1. monoclinic gallia, pair made of a C substitutional on O and an O vacancy, at O sites with 3 Ga neighbors (average 1.91 Å) and 4 Ga neighbors (average 2.01 Å), spin moment 1 μB in the +1 charge state and 0 μB in the 0 charge state, with the +1 charge state in a metastable structure: HISS (remark: one charge is never the lowest (negative U); such values missed their lab check) emission FWHM at 0 K for electron capture in charge state +1 0.57 eV
2. SiC [F-43m], B on Si's site at the Si core of the Lomer edge dislocation, Burgers vector 1/2⟨110⟩, line along ⟨110⟩, glide plane (001), core structure: 5/7 ring, one defect per 12.3 Å of line: r²SCAN (remark: the crystal between the cell's cores is strongly sheared) nearest-neighbor distance of B at the dislocation core, charge state +1 1.56 angstrom, q_Löwdin(B) at the dislocation core, defect charge q = +1 0.12 e, distance of the lowest-energy site from the dislocation core centre, charge state +1 2.8 angstrom, excess Voronoi volume, in the undecorated dislocation core, of the lowest-energy site for defect charge +1 13.5 %
3. a-In–Ga–Zn–O with cation ratio In:Ga:Zn = 2:1:1, O atom (bonded to 1 In and 2 Ga; to 1 In, 1 Ga and 1 Zn without the defect; 2.08 Å from the defect) at an O vacancy (charge +2; the missing O was bonded to 1 In, 2 Ga and 1 Zn; nearest metals Ga at 2.1 Å, Ga at 2.3 Å, In at 2.7 Å, Ga at 3.0 Å and Zn at 3.0 Å): r²SCAN (remark: such values missed their lab check; a learned potential made the glass; includes a lasting rearrangement of the glass) ¹⁷O quadrupolar coupling constant C_Q 6.33 MHz, quadrupole asymmetry parameter η 0.85
4. CH$_2$CCHCHCHCCH adsorbed on the Rh(100) surface: RPBE//rev-vdW-DF2 (remark: the same calculation in rev-vdW-DF2 missed its lab check) adsorption energy ΔE$_{ads}$ (exothermic negative) -4.30 eV, reaction energy of formation from gaseous CH$_4$ and gaseous H$_2$ 7.89 eV
5. amorphous In-Ga-Zn oxide (In:Ga:Zn = 1:3:6), O atom (bonded to 2 Ga and 2 Zn; 3.55 Å from the defect) at interstitial H (charge -1; as a hydroxyl; nearest metals Ga at 2.3 Å, Zn at 2.3 Å, Zn at 2.6 Å, Zn at 2.7 Å and Zn at 2.8 Å): LAK on r2SCAN geometries (remark: such values missed their lab check; a learned potential made the glass; metals trap two of the electrons, and in HSE06 such forms are almost never as stable as charge +1) ¹⁷O quadrupolar coupling constant C_Q -2.06 MHz
6. an O vacancy near the interface of orthorhombic HfO2(100) on amorphous SiO2, 3.0 Å into the amorphous SiO2 from interface 1, at a site bonded to 2 Si: HSE (remark: one site in one model; a metastable level; this method missed its lab check; includes rebonding) optical charge transition level from +1 to +2 with respect to the VBM of orthorhombic-phase HfO$_2$, positive upward 0.46 eV, reorganization energy in the final charge state, q = +1 → +2 2.28 eV, ΔQ (+2/+1) 8.6 amu^½ Å
7. tetragonal P42/nmc Hf$_{0.5}$Zr$_{0.5}$O$_2$ with Ga and P substituting 9.38% and 9.38% of the cations, respectively, fully relaxed, single Hf$_{13}$Zr$_{13}$Ga$_3$P$_3$O$_{64}$ SQS: r2SCAN+rVV10 (remark: the tetragonal cell is distorted, and is tetragonal only on average) volume per cation site 32.96 Å³
8. the reaction Ru(acac)2(CO)2(g) + 2 BH3(g) → Ru(s) + 2 BH2OC(CH3)(CHC(CH3)(O))(g) + 1/3 CHCCHCO(g) + 2/3 HCHO(g) + 1/2 O2(g), acac: acetylacetonate: RPBE//rev-vdW-DF2 (remark: this method missed its lab check, putting depositions too far uphill) ZPE-uncorrected reaction energy (electronic energies only) -0.30 eV, reaction free energy at 200 °C with each gas at 1 bar -0.56 eV, reaction free energy at 300 °C with each gas at 1 bar -0.63 eV, reaction free energy at 400 °C with each gas at 1 bar -0.71 eV